When ordered Na₀.₇₅Li₀.₂₅Cl₀.₅I₀.₅ (C2) is calculated with r²SCAN, the static permittivity is 4.3.
We ran PBEsol on LiSnBr3 (P21/m) and found that its static permittivity is 14.7.
When β-dialuminium titanium pentaoxide is calculated with r2SCAN+D3(BJ), the static permittivity is 13.8.
Experimentally, ZnTa2O6 (Pbcn) has a static permittivity of 38 (ceramic, at microwave frequency). When ZnTa2O6 (Imm2) is calculated with PBEsol, the static permittivity is 74.2.